We ran HSE06 on the complex formed by an interstitial H atom and a substitutional As impurity at the Si site in 4H-SiC (4H polytype, charge +1, spin 1/2, on the quasi-cubic site of Si, about Cs symmetry, nucleus: C with 3 Si at 1.89 to 1.90 Å and 1 As at 1.92 Å, 1.92 Å from the atom with the most spin) (remark: this charge is never the stable one) and found that its principal ¹³C hyperfine coupling constant of smallest magnitude is 12.2 MHz, its intermediate-magnitude principal value of the ¹³C hyperfine tensor is 12.3 MHz, its ¹³C hyperfine principal value A_zz (largest in magnitude) is 34.9 MHz and its core-polarization correction to the ¹³C Fermi-contact hyperfine coupling is -7.30 MHz.
We ran HSE06 on F on C's site in C (Fd-3m) (charge -1, spin 1, about C3v symmetry, nucleus: C with 4 C at 1.54 to 1.56 Å, 2.56 Å from the atom with the most spin, mean of 6 alike) and found that its principal ¹³C hyperfine coupling constant of smallest magnitude is 3.41 MHz, its intermediate-magnitude principal value of the ¹³C hyperfine tensor is 3.63 MHz, its ¹³C hyperfine principal value A_zz (largest in magnitude) is 5.47 MHz and its core-polarization correction to the ¹³C Fermi-contact hyperfine coupling is -0.40 MHz.